r2SCAN meta-GGA run on BiNbTiZr5 (#38) (remark: doubtful: the cell and its end members may not have kept one structure) finished: mixing enthalpy with respect to Amm2 Ti6NbBi and Amm2 Zr6NbBi = 1.886 meV per atom